First-principles data

r2SCAN+U run on ZnMnGeO4 (Pnma) finished: elastic constant (C44) = 42.0 GPa, elastic constant (C55) = 49.0 GPa, elastic constant (C66) = 35.2 GPa
r2SCAN+U run on Zn2MnNbO6 (#1) finished: mean electron effective mass = 1.20 m_e
DFT-r2SCAN run on MgAu2ZnAl (P3m1) finished: resistivity times mean free path along worst axis = 15.5 ×10⁻¹⁶ Ω m²
DFT-r2SCAN run on Y3Pd7Si4 (#12) finished: nearest neighbours (Pd–Si) = 2.43 Å, nearest neighbours (Y–Si) = 2.96 Å
DFT-r2SCAN run on Y3Cu2Sn4 (#12) finished: nearest neighbours (Cu–Sn) = 2.50 Å, nearest neighbours (Y–Cu) = 2.98 Å
DFT-r2SCAN run on Y2Ir4CuGe3 (#115) finished: plasma frequency = 3.53 eV, rms Fermi velocity = 4.00 ×10⁵ m/s, resistivity times mean free path = 17.3 ×10⁻¹⁶ Ω m², lowest plasma frequency = 2.47 eV, highest plasma frequency = 3.95 eV, resistivity times mean free path along best axis = 14.1 ×10⁻¹⁶ Ω m²
DFT-r2SCAN run on K4TiO4 (#2) finished: distance to the next valence band = 0.00 eV
DFT-r2SCAN run on TiV6Mn2 (#12) finished: volume = 12.8 Å³/atom
r2SCAN+U+rVV10 run on MoF5 (molybdenum(V) fluoride) (#57) finished: gap slope with pressure = -19.0 meV/GPa, calculated gap slope with log volume = 0.28 eV, calculated least direct gap slope with log volume = 0.27 eV, log moment slope with log volume = 0.03, hydrostatic bulk modulus = 14.7 GPa
r2SCAN+rVV10 shifted to the HSE06 gap run on W2MoTe4Se2 (P3m1) finished: refractive index at long wavelengths = 3.70, electronic permittivity = 13.7, refractive index at 589 nm = 4.39, birefringence at long wavelengths = 0.802, birefringence at 589 nm = 1.180, onset of direct absorption at 1 per μm = 1.45 eV
r2SCAN + spin-orbit coupling run on BeSb2O6 (#136) finished: valence spin splitting = 0.00 meV, valence spin splitting coefficient α = 0.00 eV Å, conduction spin splitting = 0.00 meV, conduction spin splitting coefficient α = 0.00 eV Å
r2SCAN+U+rVV10 run on TlFeScCl6 (#5) finished: formation energy = -1.74 eV/atom